Computed values

crystal & symmetry & system & method & remark & strain perpendicular to the (001) plane [%] \\
\hline
SrMg$_{6}$Al$_{2}$ & P4/mmm & biaxially strained by +1.5% in the (001) plane & DFT-r2SCAN & doubtful & -2.422 \\
Zr$_{5}$Te$_{4}$ & I4/m & biaxially strained by +1.6% in the (001) plane & DFT-r2SCAN & - & -1.294 \\
SiC & P$\bar{4}$m2 & biaxially strained by +1% in the (001) plane & DFT-r2SCAN & - & -0.728 \\
HfZr$_{4}$N$_{5}$ & I4/mmm & biaxially strained by -1.2% in the (001) plane & DFT-r2SCAN & - & 0.580 \\
Al$_{3}$N$_{2}$As & I$\bar{4}$m2 & biaxially strained by -0.75% in the (001) plane & DFT-r2SCAN & - & 1.167 \\
Cu2Sb-type MnAlGe & P4/nmm & -2.25% biaxial strain in the (001) plane & DFT-PBEsol & - & 1.461 \\
Nb5W4 & I4/mmm & -1% biaxial strain in the (001) plane & DFT-r2SCAN & - & 1.013 \\
K2LiAg3V2O8 & P-4 & -1% biaxial strain in the (001) plane & DFT-r2SCAN & - & 2.226 \\